{"formula": "CaNbRh2", "case": "slab cut parallel to the (110) plane, approximately 9 Å thick, indexed in the ordered unit cell, with Li on the outermost Ca sites", "xc": "PBEsol", "electronic DOS in a window of about ±0.2 eV centered on the Fermi energy [states/eV per atom]": 0.979}
{"formula": "(100) BaMgAg surface", "sg": "I4/mmm", "case": "thickness t = 7.1 Å", "xc": "PBEsol+D3(BJ)", "electronic DOS in a window of about ±0.2 eV centered on the Fermi energy [states/eV per atom]": 0.733}
{"formula": "(100) La3Zn2Sn2 surface", "sg": "Immm", "case": "thickness t = 8.9 Å", "xc": "r2SCAN+SOC", "electronic DOS in a window of about ±0.2 eV centered on the Fermi energy [states/eV per atom]": 1.036}
{"formula": "(110) Sc3ZnAl2 surface", "sg": "P4/mmm", "case": "thickness t = 4.6 Å", "xc": "r2SCAN+rVV10", "electronic DOS in a window of about ±0.2 eV centered on the Fermi energy [states/eV per atom]": 0.887}
{"formula": "(100) Sc4AsTe3 surface", "sg": "I4/mmm", "case": "thickness t = 11.4 Å", "xc": "r²SCAN", "electronic DOS in a window of about ±0.2 eV centered on the Fermi energy [states/eV per atom]": 0.734}
{"formula": "(100) AuZn5 surface", "sg": "P21/m", "case": "thickness t = 7.7 Å", "xc": "vdW-DF3-opt2", "electronic DOS in a window of about ±0.2 eV centered on the Fermi energy [states/eV per atom]": 0.363}
{"formula": "(010) Ag5In4 surface", "sg": "P-1", "case": "thickness t = 9.1 Å", "xc": "HSE06", "electronic DOS in a window of about ±0.2 eV centered on the Fermi energy [states/eV per atom]": 0.313}
{"formula": "(010) Ca3Sc2HfAs6 surface", "sg": "C2/m", "case": "thickness t = 17.7 Å", "xc": "r2SCAN+SOC", "electronic DOS in a window of about ±0.2 eV centered on the Fermi energy [states/eV per atom]": 0.219}
{"formula": "(010) Ti2V2C3 surface", "sg": "C2/m", "case": "thickness t = 7.5 Å", "xc": "r²SCAN", "electronic DOS in a window of about ±0.2 eV centered on the Fermi energy [states/eV per atom]": 0.463}
{"formula": "WSeTe", "sg": "C2/m", "case": "two-dimensional crystal, 4L", "xc": "rev-vdW-DF2", "electronic DOS in a window of about ±0.2 eV centered on the Fermi energy [states/eV per atom]": 0.261}
{"formula": "LaPdSi", "sg": "I41md", "case": "(110) surface, 12.0 Å film", "xc": "PBEsol", "electronic DOS in a window of about ±0.2 eV centered on the Fermi energy [states/eV per atom]": 0.566}
{"formula": "(11-20) CaPdAgZn surface", "sg": "R3m", "case": "thickness t = 4.4 Å", "xc": "r2SCAN+SOC", "electronic DOS in a window of about ±0.2 eV centered on the Fermi energy [states/eV per atom]": 0.367}